First-principles data

Task: estimate the rVV10 result for RuNO2F6 (space group Cmmm, no. 65).
Answer: formation energy from the elements -1.39 eV atom⁻¹

Task: estimate the r2SCAN+rVV10 result for β-SeO2 (space group Pmc21, no. 26).
Answer: formation energy from the elements -0.78 eV atom⁻¹
In the lab, SeO2 (P42/mbc) shows a formation enthalpy of -230 kJ/mol (298 K).

Q: What does PET-MAD-S 1.6 (machine-learned potential) give for Be2Zn2Se3Te (space group R3m, no. 160)?
A: The formation energy from the elements is -0.75 eV atom⁻¹.

Q: What does DFT-HSE06 give for Ti2WB2 (space group P4/mbm) (remark: doubtful: it includes the strain energy of another functional's geometry)?
A: The formation energy from the elements is -0.71 eV atom⁻¹.

Q: What does PET-OMAD-S (machine-learned potential) give for Si5Sn (space group P3m1)?
A: The formation energy from the elements is 0.10 eV atom⁻¹.

Task: estimate the DFT-PBEsol result for Si2MoWO10 (space group P-1, no. 2).
Answer: formation energy from the elements -2.34 eV atom⁻¹

Task: estimate the optB86b-vdW result for Au2Te2S (space group C2/m, no. 12) (remark: doubtful: it includes the strain energy of another functional's geometry).
Answer: formation energy from the elements 0.05 eV atom⁻¹

Q: What does DFT (LDA) give for CaMg7O8 (space group P3m1, no. 156) (remark: doubtful: it includes the strain energy of another functional's geometry)?
A: The formation energy from the elements is -2.99 eV atom⁻¹.

Q: What does SCAN+rVV10 give for Hf2TiSnC4 (space group P3m1, no. 156)?
A: The formation energy from the elements is -0.15 eV atom⁻¹.

Task: estimate the DFT-PBEsol result for AgNiSn (space group P42/mmc, no. 131).
Answer: formation energy from the elements -0.07 eV atom⁻¹

Q: What does SCAN+rVV10 give for ScIn2AuO6 (space group P-1, no. 2)?
A: The formation energy from the elements is -1.99 eV atom⁻¹.

Q: What does rVV10 give for Zr3STe5 (space group P3m1, no. 156)?
A: The formation energy from the elements is -0.98 eV atom⁻¹.

Task: estimate the revTPSS result for MgZn2SeTe2 (space group P3m1, no. 156).
Answer: formation energy from the elements -0.59 eV atom⁻¹

Q: What does DFT (LDA) give for MgRu2Ge2 (space group I4/mmm, no. 139)?
A: The formation energy from the elements is -0.23 eV atom⁻¹.

Task: estimate the MACE-MPA-0 (machine-learned potential) result for CrCo5 (space group P4/mmm, no. 123).
Answer: formation energy from the elements 0.05 eV atom⁻¹

Q: What does DFT-PBEsol give for ZnCd2HgS4 (space group P-42m, no. 111)?
A: The formation energy from the elements is -0.57 eV atom⁻¹.

Task: estimate the DFT-HSE06 result for CaAuCuSi2 (space group I-4m2, no. 119).
Answer: formation energy from the elements -0.43 eV atom⁻¹

Q: What does DFT-HSE06 give for AuRh3 (space group P-6m2, no. 187) (remark: doubtful: it includes the strain energy of another functional's geometry)?
A: The formation energy from the elements is 0.21 eV atom⁻¹.

Q: What does DFT-HSE06 give for Pd2PtSn (space group P4/mmm, no. 123)?
A: The formation energy from the elements is -0.65 eV atom⁻¹.

Task: estimate the r2SCAN+SOC result for ZrTa3Ge2 (space group Fmm2, no. 42).
Answer: formation energy from the elements -0.44 eV atom⁻¹

Task: estimate the PBEsol+D3(BJ) result for Au2MgSiO4 (space group C2/m, no. 12).
Answer: formation energy from the elements -1.75 eV atom⁻¹

Task: estimate the r2SCAN+D3(BJ)-ATM result for NaRhS2 (space group P-3m1, no. 164).
Answer: formation energy from the elements -1.02 eV atom⁻¹

Q: What does LAK give for ScTiAuGa (space group P4mm, no. 99)?
A: The formation energy from the elements is -0.49 eV atom⁻¹.

Q: What does DFT-PBEsol give for AgIn2 (space group Fm-3m, no. 225)?
A: The formation energy from the elements is -0.04 eV atom⁻¹.

Task: estimate the DFT-PBEsol result for CaVMnP2 (space group I-4m2, no. 119).
Answer: formation energy from the elements -0.84 eV atom⁻¹

Task: estimate the DFT-HSE06 result for CuGaSn (space group F-43m, no. 216) (remark: doubtful: it includes the strain energy of another functional's geometry).
Answer: formation energy from the elements -0.01 eV atom⁻¹

Task: estimate the DFT (LDA) result for Pb2SnI6 (space group C2/m).
Answer: formation energy from the elements -1.04 eV atom⁻¹

Q: What does mBEEF give for Cd4Sn2SeTe5 (space group P3m1, no. 156)?
A: The formation energy from the elements is -0.31 eV atom⁻¹.

Q: What does DFT-PBEsol give for Pb6SSe3Te2 (space group C2/m, no. 12)?
A: The formation energy from the elements is -0.47 eV atom⁻¹.

Q: What does DFT-r2SCAN give for CsRbNaIrCl6 (space group F-43m, no. 216)?
A: The formation energy from the elements is -1.65 eV atom⁻¹.

Task: estimate the DFT-r2SCAN result for La3BiSe3 (space group C2/m, no. 12).
Answer: formation energy from the elements -1.96 eV atom⁻¹

Q: What does SG4 give for Ga6AlAsSb6 (space group Imm2, no. 44)?
A: The formation energy from the elements is -0.09 eV atom⁻¹.